Simulation summary

Task: estimate the SevenNet-0 (machine-learned potential) result for CuCo2O2S2 in Imma, #74 (+1% strain applied along the [001] axis) (remark: doubtful: it relaxed to a cell whose proportions differ from the given one's by over 8%).
Answer: energy relative to the unstrained structure 0.399 meV/atom and uniaxial stress (+ tensile, − compressive) 1.062 GPa

Task: estimate the PBE+D3 result for tetragonal K2SnBr6 in P4/mnc (-1.2% biaxial strain in the (001) plane).
Answer: energy relative to the unstrained structure 0.569 meV/atom and avg. in-plane stress (+ = tension) -0.222 GPa

Q: What does PET-MAD-S 1.6 (machine-learned potential) give for ordered Zr0.5Ti0.5Si2 in C2/m, #12 (-0.5% biaxial strain parallel to (010))?
A: The energy relative to the unstrained structure is 0.526 meV/atom and the avg. in-plane stress (+ = tension) is -1.096 GPa.

Q: What does PET-OMat-S (machine-learned potential) give for pyrochlore Gd2Mo2O7 (+0.5% strain applied along the [001] axis)?
A: The energy relative to the unstrained structure is 0.227 meV/atom and the uniaxial stress (+ tensile, − compressive) is 1.030 GPa.

Q: What does PBE+D3(BJ) give for TaNbSSe3 in P3m1 (+3% biaxial strain in the (0001) plane, other dimensions held)?
A: The energy relative to the unstrained structure is 23.06 meV/atom and the avg. in-plane stress (+ = tension) is 5.987 GPa.

Task: estimate the PET-OMat-S (machine-learned potential) result for L10 NiFe in P4/mmm, #123 (-0.75% strain applied along the [001] axis).
Answer: energy relative to the unstrained structure 0.317 meV/atom and uniaxial stress (+ tensile, − compressive) -1.214 GPa

Q: What does MACE-MPA-0 (machine-learned potential) give for RuNbO4 in Cmmm, #65 ([100], [010] shear strain component = +2.25%)?
A: The energy relative to the unstrained structure is 0.509 meV/atom and the shear stress σs is 0.636 GPa.

Q: What does GGA-PBE give for PbSn4Te5 in I4/mmm (+3% uniaxial strain along [100])?
A: The energy relative to the unstrained structure is 4.657 meV/atom and the uniaxial stress (+ tensile, − compressive) is 1.469 GPa.

Task: estimate the PET-OMat-S (machine-learned potential) result for Cd4Hg2SSe5 in P3m1, #156 (+1% strain applied along the [0001] axis).
Answer: energy relative to the unstrained structure 0.534 meV/atom and uniaxial stress (+ tensile, − compressive) 0.572 GPa

Q: What does GGA-PBE give for cryolite-type Na3ScCl6 (biaxially strained by -2.4% in the (001) plane, cell otherwise fixed)?
A: The energy relative to the unstrained structure is 5.157 meV/atom and the avg. in-plane stress (+ = tension) is -1.491 GPa.

Q: What does revPBE+D3(BJ) give for LiBSe2 in P3m1, #156 (+1.5% biaxial strain parallel to (0001))?
A: The energy relative to the unstrained structure is 3.588 meV/atom and the avg. in-plane stress (+ = tension) is 2.175 GPa.

Task: estimate the PET-OMat-S (machine-learned potential) result for PbHfO3 in R3m, #160 (+2% biaxial strain parallel to (0001)).
Answer: energy relative to the unstrained structure 9.805 meV/atom and avg. in-plane stress (+ = tension) 5.287 GPa

Q: What does PET-OMat-S+D3(BJ) (machine-learned potential) give for Cu2H2OS in Pm (-2.4% uniaxial strain along [010]) (remark: doubtful: it relaxed to a cell whose proportions differ from the given one's by over 8%)?
A: The energy relative to the unstrained structure is 1.593 meV/atom and the uniaxial stress (+ tensile, − compressive) is -2.552 GPa.

Q: What does PET-OMat-S (machine-learned potential) give for ordered Sn0.5Ge0.25Si0.25 in Cm, #8 (uniaxial strain ∥ [100]: +1.6%, transverse dimensions constant)?
A: The energy relative to the unstrained structure is 2.118 meV/atom and the uniaxial stress (+ tensile, − compressive) is 1.461 GPa.

Task: estimate the MACE-MPA-0 (machine-learned potential) result for Ga3Al3NAs5 in Pmm2, #25 (+0.8% biaxial strain parallel to (001)).
Answer: energy relative to the unstrained structure 0.719 meV/atom and avg. in-plane stress (+ = tension) 0.670 GPa

Task: estimate the PET-OMat-S (machine-learned potential) result for In7P6As in R3m (+0.8% biaxial strain in the (0001) plane).
Answer: energy relative to the unstrained structure 1.318 meV/atom and avg. in-plane stress (+ = tension) 0.969 GPa